First-principles data

r2SCAN+rVV10 run on Si52N56H16 model of Si-rich a-SiN:H with 13% hydrogen content, reaction Si-Si + HCl → Si-Cl + H-Si of one molecule with one Si-Si bond, at one 2.44 Å bond picked as typical, with the attacked Si bonded to 3 N and 1 Si, and the leaving Si to 3 N and 1 Si at angles of 90°, 114° and 119° to the bond, before the molecule comes (remark: the glass is a bond-switching model) finished: net atomic charge on the attacked Si (Bader) = 2.32 e, net atomic charge of the leaving Si from Bader analysis = 2.27 e
r2SCAN+rVV10 run on hydrogenated amorphous silicon carbonitride (SiCN:H) with 21% H (modelled as Si46N32C26H28), reaction Si-C + HCl → Si-Cl + H-C of one molecule with one Si-C bond, at one 1.96 Å bond picked for a low transition state and as typical, with the attacked Si bonded to 2 N and 2 C, and the leaving C to 1 H and 3 Si at angles of 106°, 114° and 120° to the bond, with the molecule beside it, before it reacts (remark: the glass is a bond-switching model) finished: net atomic charge on the attacked Si (Bader) = 2.86 e, net atomic charge of the leaving C from Bader analysis = -1.97 e, partial charge (Bader) on the molecule's Cl = -0.43 e, Bader effective charge of the H atom that undergoes transfer = 0.37 e
r2SCAN+rVV10 run on porous organosilicate glass (SiCOH) with two methyl groups to three Si (modelled as Si27C18O45H54), reaction Si-CH3 + CH3OH → Si-OCH3 + CH4 of one molecule with one Si-CH3 bond, at one 1.83 Å bond picked as typical, with the attacked Si bonded to 3 O and 1 C, and the leaving C to 3 H and 1 Si at angles of 110°, 110° and 112° to the bond, at the transition state (remark: the glass is a bond-switching model) finished: net atomic charge on the attacked Si (Bader) = 3.19 e, net atomic charge of the leaving C from Bader analysis = -0.62 e, partial charge (Bader) on the molecule's O = -1.31 e, Bader effective charge of the H atom that undergoes transfer = 0.48 e
r2SCAN+rVV10 run on Si2N2O glass, reaction Si-N + CH3OH → Si-OCH3 + H-N of one molecule with one Si-N bond, at one 1.72 Å bond picked for a low transition state, with the attacked Si bonded to 1 O and 3 N, and the leaving N to 3 Si at angles of 87° and 122° to the bond, in the product (remark: a learned potential made the glass; the attacked bond doesn't fully break) finished: net atomic charge on the attacked Si (Bader) = 3.16 e, net atomic charge of the leaving N from Bader analysis = -1.97 e, partial charge (Bader) on the molecule's O = -1.36 e, Bader effective charge of the H atom that undergoes transfer = 0.42 e
r2SCAN+rVV10 run on borophosphosilicate glass (BPSG) with 3 B and 2 P atoms per 14 Si atoms (Si28B6P4O75 cell), reaction Si-O + HBr → Si-Br + H-O of one molecule with one Si-O bond, at a single typical bond 1.63 Å long, where the attacked silicon has 4 Si–O bonds and the leaving oxygen has 2 O–Si bonds 141° apart, ahead of the molecule's arrival (remark: the glass is a bond-switching model) finished: net atomic charge on the attacked Si (Bader) = 3.27 e, net atomic charge of the leaving O from Bader analysis = -1.64 e
r2SCAN+rVV10 run on Si4O5N2 glass, reaction Si-O + HCl → Si-Cl + H-O of one molecule with one Si-O bond, transition state of attack on Si bonded to 3 O and 1 N at one representative 1.62 Å bond, displacing O bonded to 2 Si at 124° to that bond (remark: a learned potential made the glass; the attacked bond doesn't fully break) finished: net atomic charge on the attacked Si (Bader) = 3.18 e, net atomic charge of the leaving O from Bader analysis = -1.54 e, partial charge (Bader) on the molecule's Cl = -0.76 e, Bader effective charge of the H atom that undergoes transfer = 0.69 e
r2SCAN+rVV10 run on amorphous Si30B8O72 (borosilicate glass, 4 B : 15 Si), reaction Si-O + H2 → Si-H + H-O of one molecule with one Si-O bond, at one 1.63 Å bond picked for a low transition state and for a low product, with the attacked Si bonded to 4 O, and the leaving O to 1 B and 1 Si at an angle of 137° to the bond, before the molecule comes (remark: the glass is a bond-switching model) finished: net atomic charge on the attacked Si (Bader) = 3.27 e, net atomic charge of the leaving O from Bader analysis = -1.62 e
r2SCAN+rVV10 run on amorphous hydrogenated silicon with 10 at.% hydrogen content (simulated as H12Si108), reaction Si-H + HCl → Si-Cl + H2 of one molecule with one Si-H bond, at one 1.49 Å bond picked for a low transition state, with the attacked Si bonded to H at 1.49, Si at 2.34, Si at 2.36 and Si at 2.37 Å, and the leaving H to 1 Si, before the molecule comes (remark: a learned potential made the glass) finished: net atomic charge on the attacked Si (Bader) = 0.66 e, net atomic charge of the leaving H from Bader analysis = -0.63 e
r2SCAN+rVV10 run on amorphous SiO_x (x = 1.75) in a supercell of composition Si40O70, reaction Si-Si + HCl → Si-Cl + H-Si of one molecule with one Si-Si bond, at one 2.35 Å bond picked for a low transition state, with the attacked Si bonded to 3 O and 1 Si, and the leaving Si to 3 O and 1 Si at angles of 102°, 103° and 132° to the bond, before the molecule comes (remark: the glass is a bond-switching model) finished: net atomic charge on the attacked Si (Bader) = 2.55 e, net atomic charge of the leaving Si from Bader analysis = 2.36 e
r2SCAN+rVV10 run on amorphous SiOC (9 at.% C, no H, modeled as Si42C10O64), reaction Si-O + H2S → Si-SH + H-O of one molecule with one Si-O bond, at one 1.68 Å bond picked for a low transition state, with the attacked Si bonded to 3 O and 1 C, and the leaving O to 2 Si at an angle of 125° to the bond, before the molecule comes (remark: the glass is a bond-switching model) finished: net atomic charge on the attacked Si (Bader) = 3.14 e, net atomic charge of the leaving O from Bader analysis = -1.61 e
r2SCAN+rVV10 run on amorphous Hf2Si2O5N2, reaction Si-O + NH3 → Si-NH2 + H-O of one molecule with one Si-O bond, at one 1.61 Å bond picked for a low transition state, with the attacked Si bonded to 3 O and 1 N, and the leaving O to 1 Si and 1 Hf at an angle of 166° to the bond, with the molecule beside it, before it reacts (remark: a learned potential made the glass; other bonds change too) finished: net atomic charge on the attacked Si (Bader) = 3.22 e, net atomic charge of the leaving O from Bader analysis = -1.50 e, partial charge (Bader) on the molecule's N = -1.30 e, Bader effective charge of the H atom that undergoes transfer = 0.47 e
r2SCAN+rVV10 run on MgSiO3 glass, reaction Si-O + HBr → Si-Br + H-O of one molecule with one Si-O bond, at one 1.66 Å bond picked for a low transition state and for a low product, with the attacked Si bonded to 4 O, and the leaving O to 1 Si and 2 Mg at angles of 93° and 115° to the bond, before the molecule comes (remark: a learned potential made the glass) finished: net atomic charge on the attacked Si (Bader) = 3.20 e, net atomic charge of the leaving O from Bader analysis = -1.64 e
r2SCAN+rVV10 run on fluorosilicate glass (SiOF) with 7 atomic percent fluorine (model composition Si36F8O68), reaction Si-O + HBr → Si-Br + H-O of one molecule with one Si-O bond, reactant geometry with the molecule by one typical bond, r(Si–O) = 1.62 Å, θ(Si–O–Si) = 142°, CN(attacked Si) = 4 O, CN(leaving O) = 2 Si (remark: the glass is a bond-switching model) finished: net atomic charge on the attacked Si (Bader) = 3.28 e, net atomic charge of the leaving O from Bader analysis = -1.63 e, partial charge (Bader) on the molecule's Br = -0.16 e, Bader effective charge of the H atom that undergoes transfer = 0.19 e
r2SCAN+rVV10 run on amorphous La2Si2O7, reaction Si-O + HCl → Si-Cl + H-O of one molecule with one Si-O bond, at one 1.69 Å bond picked as typical, with the attacked Si bonded to 4 O, and the leaving O to 2 Si and 1 La at angles of 90° and 135° to the bond, with the molecule beside it, before it reacts (remark: a learned potential made the glass; other bonds change too) finished: net atomic charge on the attacked Si (Bader) = 3.21 e, net atomic charge of the leaving O from Bader analysis = -1.62 e, partial charge (Bader) on the molecule's Cl = -0.45 e, Bader effective charge of the H atom that undergoes transfer = 0.42 e
r2SCAN+rVV10 run on densified a-SiO2, reaction Si-O + H2 → Si-H + H-O of one molecule with one Si-O bond, unreacted network without the molecule, at one low-product-energy Si–O bond of 1.65 Å, attacked Si with 4 O neighbours, leaving O with 2 Si neighbours, bond angle 124° to it at the leaving O (remark: the glass is a bond-switching model) finished: net atomic charge on the attacked Si (Bader) = 3.25 e, net atomic charge of the leaving O from Bader analysis = -1.63 e
r2SCAN+rVV10 run on organosilicate glass (SiCOH) with one methyl group to three Si (modelled as Si30C10O55H30), reaction Si-CH3 + CH3OH → Si-OCH3 + CH4 of one molecule with one Si-CH3 bond, at one 1.83 Å bond picked for a low product, with the attacked Si bonded to 3 O and 1 C, and the leaving C to 3 H and 1 Si at angles of 110°, 111° and 112° to the bond, at the transition state (remark: the glass is a bond-switching model) finished: net atomic charge on the attacked Si (Bader) = 3.21 e, net atomic charge of the leaving C from Bader analysis = -0.62 e, partial charge (Bader) on the molecule's O = -1.31 e, Bader effective charge of the H atom that undergoes transfer = 0.51 e
r2SCAN+rVV10 run on amorphous SiO2 with one OH group per six Si atoms (Si36O75H6 model), reaction Si-O + HBr → Si-Br + H-O of one molecule with one Si-O bond, at a single typical bond 1.61 Å long, where the attacked silicon has 4 Si–O bonds and the leaving oxygen has 2 O–Si bonds 156° apart, ahead of the molecule's arrival (remark: the glass is a bond-switching model) finished: net atomic charge on the attacked Si (Bader) = 3.27 e, net atomic charge of the leaving O from Bader analysis = -1.63 e
r2SCAN+rVV10 run on OSG network (SiCOH) of composition Si32C16O48H32 whose bridging units are 25% CH2, reaction Si-O + CH3OH → Si-OCH3 + H-O of one molecule with one Si-O bond, initial structure without the molecule, one site selected for a low TS, d(Si–O) = 1.63 Å, ∠Si–O–Si = 134°, neighbors: 4 O (attacked Si), 2 Si (leaving O) (remark: the glass is a bond-switching model) finished: net atomic charge on the attacked Si (Bader) = 3.27 e, net atomic charge of the leaving O from Bader analysis = -1.63 e
r2SCAN+rVV10 run on SiOCN (amorphous, 11 at% H, model formula Si40O40N18C10H14), reaction Si-O + CH3OH → Si-OCH3 + H-O of one molecule with one Si-O bond, product state for one 1.63 Å Si–O bond chosen for a low-energy transition state, attacked Si bonded to 4 O, leaving O bonded to 2 Si with a bond angle of 144° (remark: the glass is a bond-switching model) finished: net atomic charge on the attacked Si (Bader) = 3.25 e, net atomic charge of the leaving O from Bader analysis = -1.48 e, partial charge (Bader) on the molecule's O = -1.38 e, Bader effective charge of the H atom that undergoes transfer = 0.66 e
r2SCAN+rVV10 run on non-crystalline SiC hydrogenated to 42 at.% H (cell formula Si40C44H60), reaction Si-C + HBr → Si-Br + H-C of one molecule with one Si-C bond, one representative bond (d = 1.88 Å), attacked Si with 4 C neighbours, leaving C with 2 H and 2 Si neighbours at 107°, 108°, 111° to the bond, no molecule present (remark: the glass is a bond-switching model) finished: net atomic charge on the attacked Si (Bader) = 2.72 e, net atomic charge of the leaving C from Bader analysis = -1.46 e